Computed values

When LaCrCl2F4 [I4/mmm] (spins alternating (101) planes) is calculated with r2SCAN+rVV10, the net magnetization is 0.0 μB/atom. We ran OFR2 on KMg4PAs2 [P4/mmm] and found that its harmonic mean of the directional hole effective masses is 0.635 m0. When Sn2NbPbO6 [P4mm] (on the lattice of Sn2TiPbO6) is calculated with TASK, the N(E) within ~0.2 eV of E_F is 0.150 states/eV per atom. When CI4 [I-42m] (-0.8% uniaxial strain along [110]) is calculated with LDA, the volume per atom is 32 Å^3/atom. We ran WC on Cs2GeBr4 [I4/mmm] and found that its ΔH_f is -1.6 eV per atom. We ran HSE06 on Hg2Sn2AsSb3 [Cm] and found that its calculated energy band gap is 0.0 eV. When Sc2SbSe [R-3m] (-3.6% biaxial strain in the (11-20) plane, other dimensions held) is calculated with LDA, the N(E) within ~0.2 eV of E_F is 0.472 states/eV per atom and the average band velocity magnitude at E_F is 5.006 10⁵ m/s. We ran PBEsol on Fe2Ni [Cmcm] and found that its lattice constant a is 3.534 angstrom, its lattice parameter b is 10.89 angstrom, its unit-cell edge length c is 3.400 angstrom, its density is 8.649 g/cc and its average nearest-neighbour interatomic distance is 2.446 angstrom. We ran PBEsol on UNi4Sn [F-43m] and found that its calculated energy band gap is 0.0 eV. When COSe [R3m] is calculated with r2SCAN+D3(BJ), the harmonic mean of the directional hole effective masses is 2.335 m0, the G_H is 4.19 GPa, the VRH-averaged elastic modulus E is 10.43 GPa, the elastic stiffness constant C11 is 10.51 GPa and the elastic stiffness constant C12 is 3.95 GPa. When Rh4CuAl3 [R-3m] (+1% uniaxial strain along [1-100]) is calculated with r2SCAN, the N(E) within ~0.2 eV of E_F is 0.348 states/eV per atom, the strain energy E_s is 1.086 meV/atom and the uniaxial stress (tension positive) is 2.707 GPa. When BaIrPtO6 [P312] (+0.5% biaxial strain in the (0001) plane) is calculated with MACE-MPA-0 (machine-learned potential), the volume per atom is 16 Å^3/atom.